Calculated properties

According to r2SCAN+D3(BJ)-ATM, bismuth substituting for cadmium (Bi_Cd) (site 5 of 7) in rhombohedral Cd7Se6Te (R3m) (1 out of 21) (remark: doubtful: it includes the strain energy of another functional's geometry) has a substitution energy E_sub of 2.2 eV.

According to HSE06, a (010) film of In5Ge (about 8 Å thick, with Ga for the outermost In) has a work function of 4.1 eV.

According to r²SCAN, arsenic substituting for tin (As_Sn) in rhombohedral Pb3SnO6 (R-3) (1 out of 4) has an a-axis length of 5.929 Å, a c-axis lattice parameter of 14.07 Å, a doped-site bond distance d_avg, averaged over the 6 nearest neighbours of 1.888 Å and a relative change in volume per atom of -0.928 %.

At the PBEsol level, a (110)-oriented tetragonal PtAg5 surface (P4/mmm) (t_film = 6.0 Å) shows a work function of 4.7 eV.